a rearranged form of amorphous SiO2 with F, after adsorbing 2.8 HF per nm², 1.45 nm² cell
functional: r2SCAN+rVV10
remark: a rebuilt layer, which a real surface needn't reach; from a provisional projection; one patch of a glass that a learned potential made
mean F-Si ICOHP (added F bonded to 1 Si): -9.15 eV
mean F-Si bond order ICOBI (added F bonded to 1 Si): 0.68

initially bare Si0.5Ge0.5(100), with buckled dimers (p(2×2)), after adsorbing 8.2 F per nm², cell area 1.23 nm²
functional: r2SCAN+rVV10
remark: a rebuilt layer, which a real surface needn't reach; from a provisional projection; one random arrangement of the alloy
mean F-Si ICOHP (added F bonded to 1 Si): -8.48 eV
mean F-Si bond order ICOBI (added F bonded to 1 Si): 0.68

Si(111), with one Cl on each top Si atom, after replacing 2.6 Cl per nm² by F, 1.15 nm² cell
functional: r2SCAN+rVV10
remark: from a provisional projection
mean F-Si ICOHP (added F bonded to 1 Si): -8.11 eV
mean F-Si bond order ICOBI (added F bonded to 1 Si): 0.67